At the HSE06 ΔSCF on r²SCAN+rVV10 geometries level, a C atom (bonded to 3 H and Si; C-Si 1.85 Å) of intact adsorbed SiMe3(NMe2) on dried a-SiO$_2$ slab with a free OH coverage of 1.4 nm⁻² and strained Si exposed at the surface (coverage 0.69 per nm²) (remark: its lab check passed, but had no case like this; one small patch, and a learned potential made the glass; the surface is metastable, as it has a lower form) shows a core-level C 1s binding energy (from the vacuum level of the adsorbate-free surface, calibrated to one measured line) of 289.87 eV.